Calculated properties

r2SCAN+rVV10 on rescaled rev-vdW-DF2 geometries predicts that outward H diffusion at ScSi(010) (Sc-terminated) (axes c < a < b, 1.7 H atoms/nm², from its most stable site up to 2.15 Å deep to that on the surface) (remark: not checked against measurements) has a ZPE-uncorrected overall barrier of 0.64 eV.
hybrid DFT (HSE06) predicts that interstitial F in InGaZnO4 [P2/m] (Ga and Zn ordered in rows, charge +2, spin 3/2, about Cs symmetry, nucleus: O with 2 Ga at 1.82 to 2.10 Å and 2 Zn at 2.14 to 2.17 Å, 2.32 Å from the atom with the most spin) has an isotropic ¹⁷O HFCC of -11.7 MHz, an axial component of the ¹⁷O hyperfine tensor, (A∥ − A_iso)/2 of -17.8 MHz, a quadrupolar coupling constant χ of oxygen-17 of -4.31 MHz, a η_Q of 0.89, a N↑ − N↓ in the atom's Voronoi cell of 0.323 electrons and a spin-up minus spin-down s occupation in the atom's PAW sphere of 0.007 electrons.
RPBE gives aluminum nitride [P63mc, No. 186] (wurtzite, (10-10)[-12-10] shear, all other stress components relaxed) (remark: the same calculation in r2SCAN missed its lab check) an ideal shear strength (ISS) taken as the first peak in true stress of 18.0 GPa.
r2SCAN+rVV10 gives the reaction O-H* + Ru(tmm)(CO)3 → O-Ru(CO)3(tmm·H)* (Ru(tmm)(CO)3 = tricarbonyl(trimethylenemethane)ruthenium) at a full inhibitor layer of acetylacetone (enol) (bound by Hacac + OH* → C5H7O2* + H2O; 3.3 per nm²) on amorphous HfO2 surface with an OH density of 6.7 nm⁻² (surface cell area 1.19 nm²) (remark: not checked against measurements; a surface atom is drawn up, over an unknown barrier; one patch of a glass that a learned potential made) an adsorbed-product state energy with respect to the isolated reactants of 1.98 eV.
r2SCAN with half a core hole predicts that an O atom (neighbours Ga at 1.83 Å (which has 4 O), Ga at 1.90 Å (4 O), Zn at 2.08 Å (4 O); 2.48 Å from the defect) at an O vacancy (charge +2; the missing O was bonded to 1 In, 2 Ga and 1 Zn; nearest metals Ga at 2.4 Å, Zn at 2.5 Å, In at 2.5 Å, Ga at 2.8 Å and Ga at 3.6 Å) in a-In–Ga–Zn–O with cation ratio In:Ga:Zn = 1:2:1 (1 eV smearing, energy calibration from the experimental ZnO peak position) (remark: not checked against measurements; a learned potential made the glass) has an O K-edge XANES peak height (absolute cross section, peak 1 of 2) of 1.31 Mb and an O K-edge XANES peak height (absolute cross section, 2nd of 2 peaks) of 0.41 Mb.
RPBE gives Si substituting for Co at the coincidence interface of B20 CoSi(001) with O-terminated α-quartz SiO2(0001) (one antisite atom per 1.54 nm², matched at 8:7 surface cells, rotated by 0°, SiO2 strained by 2.9% and 1.8%) (remark: the same calculation in r2SCAN missed its lab check; an idealized interface, with no sites tried inside the SiO2; the partner has distorted; the host has moments that may be an artifact; the interface was relaxed in a higher electronic state; the conductor would break within itself first; the fracture surfaces are metastable; the bare oxygen-rich face may have a lower form) a Rice–Wang ΔW per antisite atom segregated to the CoSi fracture surface (negative if embrittling) of -0.18 eV.
rev-vdW-DF2//r2SCAN+rVV10 gives the reaction Ni* + 2 F* + SiCl4(g) → Ni vacancy + NiFCl(g) + SiFCl3(g) at a top Ni atom (originally bonded to 5 F) on (110) facet of NiF2 (1.20 nm² supercell) (remark: r2SCAN+rVV10 missed its lab check on which materials etch; its electronic state is in doubt) a ΔE_overall per atom removed of 3.04 eV.
r2SCAN on r2SCAN+rVV10 geometries predicts that a C atom (bonded to 3 H and C) of intact adsorbed RuCpEt(CO)2 on adsorbate-free Ru(0001) (0.99 nm⁻² coverage) (remark: at best metastable, as a reacted form is lower) has a Q_Bader of C (ground state) of 0.02 e.
rev-vdW-DF2 gives the reaction Mo((CH3)3CN)2(N(CH3)2)2* → Mo((CH3)3CN)(N(CH3)2)2* + (CH3)3CN* on Si-terminated tetragonal MoSi2(112) (remark: this method missed its lab check; only an estimate, as no saddle converged) a forward barrier E_a,fwd, referenced to the adsorbed reactant of 1.72 eV and a TS energy vs. gas-phase reactant of -1.36 eV.
rev-vdW-DF2 predicts that SiBr3* on Si-terminated NbSi2(10-12) (remark: some starts fell apart, so it may be short-lived) has a shortest adsorbate-to-substrate Si–Nb bond distance of 2.58 Å, a shortest adsorbate-to-substrate Br–Nb bond distance of 2.97 Å and a longest Br-Si bond length in the adsorbate of 2.44 Å.
DFT-LDA predicts that polar orthorhombic HfO2 (space group Pca2_1) with 12.5% of the cations replaced by Gd and 12.5% by Ta (fully relaxed Hf24Gd4Ta4O64 supercell, one special quasi-random structure) (remark: not checked against measurements) has a Hill bulk modulus, B_H of 222 GPa and a shear modulus G (VRH) of 110 GPa.
r2SCAN+rVV10 gives GaN:B (8.33 cat%), layered hexagonal structure with the layers fixed flat (epitaxially strained to the (0001) plane of the wurtzite phase at +3% biaxial strain, single Ga44B4N48 SQS) (remark: not checked against measurements) a total energy difference with respect to the wurtzite-phase film of 384.5 meV per formula unit.
HSE06 on r2SCAN+rVV10 geometries predicts that wurtzite Ga0.75Sc0.25N with 8.33% Y on the cation sublattice (stress-free, one Ga32Sc12Y4N48 SQS, homogeneous ferroelectric reversal along the path through the layered-hexagonal nonpolar reference) (remark: not checked against measurements) has a ΔE_sw (switching barrier) of 226.4 meV per formula unit.
PBE0-D3(BJ)/SMD//B3LYP-D4 with no outer waters predicts that the aqueous conversion of [In(C4H5O6)(H2O)5]²⁺ (octahedral, singlet, ligand bound by 1 carboxyl O, protonated at alcohol O ×2 and carboxyl O) to [In(C4H5O6)(H2O)4]²⁺ (octahedral, singlet, ligand bound by 1 alcohol OH and 1 carboxyl O, protonated at alcohol O, carboxyl O and coordinated alcohol O) (balanced by liquid water; ligand, in any protonation state: L-tartrate) (remark: not checked against measurements) has a Gibbs energy change under standard-state conditions at 25 °C of 1.0 kJ/mol.
DFT (r2SCAN) gives a Zn atom (neighbours O at 1.91, 1.91, 1.99 and 2.13 Å; H at 1.87 Å; nearest metal Zn at 2.98 Å; 1.87 Å from the defect) at interstitial H (charge 0; as H on metal; nearest metals Zn at 1.7 Å, Zn at 1.8 Å, Zn at 1.9 Å, Zn at 2.8 Å and Zn at 3.5 Å) in amorphous ternary oxide containing gallium and zinc in a mole ratio of 1 to 2 (remark: a learned potential made the glass; the structure isn't a minimum in HSE06; this form is never the stable one in HSE06) a s-like net spin within the atom's PAW radius of -0.004 electrons, an α minus β p-electron population in the atom's PAW sphere of -0.006 electrons and a d spin density integrated over the atom's PAW sphere of 0.051 electrons.
DFT (r2SCAN) gives an O atom (neighbours Ga at 1.82 Å (which has 4 O), Ga at 1.85 Å (3 O), Zn at 1.89 Å (4 O); 2.93 Å from the defect) at an O vacancy (charge +1; the missing O was bonded to 1 In and 2 Ga; nearest metals Ga at 1.7 Å, Ga at 2.2 Å, In at 2.5 Å, Ga at 3.1 Å and Ga at 3.4 Å) in a-In–Ga–Zn–O with cation ratio In:Ga:Zn = 1:4:1 (remark: not checked against measurements; a learned potential made the glass; this form is never the stable one in HSE06) an isotropic hyperfine interaction constant of the ¹⁷O nucleus of -49.4 MHz, an oxygen-17 principal hyperfine parameter A of smallest magnitude of -36.5 MHz, a ¹⁷O hyperfine coupling A_yy (intermediate-magnitude principal value) of -37.1 MHz and a principal ¹⁷O hyperfine coupling constant of largest magnitude of -74.5 MHz.
rev-vdW-DF2 predicts that an adlayer of atomic H on Al/Cu-terminated θ-CuAl2(101) (supercell area of 1.41 nm²) (remark: lies above a mixture of thinner and denser layers in rev-vdW-DF2) has an electron work function at a surface coverage of 8.5 nm⁻² of 4.32 eV and a mean net charge per adsorbate from Bader analysis, coverage 8.5 per nm² of -0.59 e.
DFT (r2SCAN) predicts that a Ga atom (bonded to 5 O at 1.87 to 2.32 Å) in amorphous ternary oxide containing indium and gallium in a mole ratio of 2 to 1 (defect-free quenched configuration #2) (remark: such values missed their lab check; a learned potential made the glass) has a ⁷¹Ga quadrupole coupling constant (C_Q) of 22.2 MHz and an asymmetry parameter η of the electric field gradient tensor of 0.67.
rev-vdW-DF2 gives the decomposition of adsorbed CH2OH to adsorbed CHOH and adsorbed H on the nitrogen-terminated (10-11) face of ε-TaN (remark: this method missed its lab check) a forward barrier E_a,fwd, referenced to the adsorbed reactant of 0.82 eV.
hybrid DFT (HSE06) predicts that the Mg–vacancy complex (Mg_Si–V_O) in quartz (silicon dioxide) [P3221, No. 154] (charge -1, spin 1/2, about C1 symmetry, nucleus: O with 2 Si at 1.61 to 1.62 Å, 1.62 Å from the atom with the most spin) has a net p-electron spin within the atom's projector augmented-wave sphere of 0.056 electrons.
transition-state theory on optB88-vdW//r2SCAN+rVV10 gives 1,2,4-triazole adsorbed on a-Si3N4 with 4.3 NH2/nm² and 4.3 NH/nm² (lateral cell area 1.16 nm², under 10 Pa of gas) (remark: not checked against measurements; one patch of a glass that a learned potential made; the slab has a lower form) a log₁₀ of the equilibrium fractional surface coverage of the undissociated molecule at 250 °C, reactions excluded of -2.8.
B2GP-PLYP-D3(BJ)//ωB97X-D3(BJ) predicts that gaseous CoH(CO)4 (name: tetracarbonylhydridocobalt) (remark: not checked against measurements; the double hybrid and the other functionals disagree) has a vertical ionization potential of 10.10 eV and an IE_ad of 9.70 eV.
ωB97M-V/SMD//B3LYP-D4 gives the first transition state in the aqueous cleavage of the Hf-O bond of Hf(OH)3-OHf(OH)3 (a cluster model of HfO2) by HF2⁻ with NH4⁺ (3 further explicit waters, etchant at 1 mol/L, its parts already together, a path on which the metal first binds the new group; at this point: Hf-F forms) a Hf-O Wiberg bond order (bond to the leaving group) of 0.54, an intrinsic atomic orbital partial charge on the central hafnium atom of 1.78 e, a partial charge on the leaving oxygen from intrinsic atomic orbital analysis of -0.81 e and a Hf-F Wiberg bond order (forming bond) of 0.07.
r2SCAN+rVV10 gives an O vacancy near the interface of amorphous HfO2 on amorphous Al2O3 (1.9 Å into the amorphous Al2O3 from interface 1, total charge 0, reaction: the O vacancy + H2 → 2 H on its cations) (remark: one path at one site in one model; not checked against measurements) a forward barrier height of 0.79 eV, an E_a,rev of 2.03 eV and an energy difference between final and initial states, E_f − E_i of -1.24 eV.